Simulation summary

Compound & Case & Method & Remark & Shift of the onset of the O K-edge absorption (relative to the same atom without the defect) [eV] & Shift of the centroid of the O K-edge absorption (relative to the same atom without the defect) [eV] \\
\hline
amorphous InGaZnO4 & O atom (neighbours Ga at 1.90 Å (which has 4 O), Zn at 2.14 Å (4 O), In at 2.18 Å (4 O), Zn at 2.22 Å (4 O); 2.51 Å from the defect) at an O vacancy (charge +2; the missing O was bonded to 1 Ga and 3 Zn; nearest metals Zn at 2.1 Å, Zn at 2.1 Å, Ga at 2.1 Å, Zn at 2.3 Å and Ga at 3.1 Å) & r²SCAN with half a core hole & such values missed their lab check; a learned potential made the glass & 0.03 & -0.49 \\